{"compound": "hydroxyl-bearing (111) face of In2O3 (bixbyite structure) with 3.4 OH per nm² in bridging sites", "system": "band of the antisymmetric Si-C stretch of CH3 bonded to Si (mixed with the rock of CH3 bonded to Si; one mode per cell) at the reacting site after the step O-H* + SiMe3(NMe2) → O-SiMe3* + HNMe2, 1.8 nm² supercell", "method": "r2SCAN+rVV10", "remark": "the product may have lower forms", "mean length of the bonds involved in the stretch [Å]": 1.869}
{"compound": "wurtzite AlN", "system": "defect pair of Y substituting for Al and Zn substituting for Al (Y_Al–Zn_Al), charge +1, spin 1, about C1 symmetry, nucleus: N with 3 Al at 1.86 to 1.90 Å and 1 Zn at 1.93 Å, 2.95 Å from the atom with the most spin", "method": "DD-PBE0 on HSE06 geometries", "isotropic part of the nitrogen-14 hyperfine tensor [MHz]": 3.80, "¹⁴N dipolar HFCC A_dip (A∥ = A_iso + 2A_dip) [MHz]": 4.23, "¹⁴N NQCC [MHz]": 1.82, "local spin population from Voronoi analysis [electrons]": 0.196}